Computed values

PBEsol gives wurtzite AlN with 4.17% Li and 8.33% Ti on the cation sublattice (unstressed, disorder represented by a single Al42Ti4Li2N48 quasirandom cell) (remark: the same calculation in r2SCAN+rVV10 missed its lab check) an electromechanical coupling kt² of 9.3 %.
LDA predicts that wurtzite Al0.67Sc0.33N doped with 12.5% La on the cation sites (unstressed, disorder represented by a single Al26Sc16La6N48 quasirandom cell) (remark: the same calculation in r2SCAN+rVV10 missed its lab check) has an electromechanical coupling kt² of 17.5 %.
HSE06 predicts that columnar-ordered B-substituted wurtzite AlN (B on 8.33% of cation sites, filled columns parallel to the c axis) (variable-cell relaxation to zero stress, Al44B4N48 supercell) (remark: the same calculation in r2SCAN+rVV10 missed its lab check) has an electromechanical coupling kt² of 6.7 %.
PBEsol gives wurtzite Al0.75Sc0.25N doped with 8.33% La on the cation sites ((0001) film, 0% biaxial strain, one Al32Sc12La4N48 SQS) (remark: the same calculation in r2SCAN+rVV10 missed its lab check) an electromechanical coupling kt² of 16.8 %.
r2SCAN predicts that wurtzite AlN doped with 8.33% Gd on the cation sites ((0001) film, -3% biaxial strain, one Al44Gd4N48 SQS) (remark: the same calculation in r2SCAN+rVV10 missed its lab check) has an electromechanical coupling kt² of 2.8 %.
PBEsol gives wurtzite ZnO doped with 25% Be on the cation sites (unstressed, disorder represented by a single Zn36Be12O48 quasirandom cell) (remark: not checked against measurements; functionals disagree widely) an electromechanical coupling kt² of 4.8 %.
r2SCAN predicts that wurtzite ZnO with Be on 33.3% of the cation sites (stress-free, one quasi-random Zn32Be16O48 cell) (remark: not checked against measurements) has an electromechanical coupling kt² of 2.9 %.
PBEsol predicts that wurtzite AlN with 25% Mg and 12.5% Ta on the cation sublattice ((0001) film, -1% biaxial strain, one Al30Mg12Ta6N48 SQS) (remark: the same calculation in r2SCAN+rVV10 missed its lab check) has an electromechanical coupling kt² of 12.1 %.